Simulation summary

When the P_Si substitutional defect at the (111) twin boundary in MnP-type NiSi (substituted for the most compressed Si atom, one solute atom per 1.14 nm² of grain boundary) is calculated with r²SCAN (remark: not checked against measurements), the impurity segregation energy with respect to a substitutional lattice site in bulk NiSi (negative if bound) is -0.09 eV.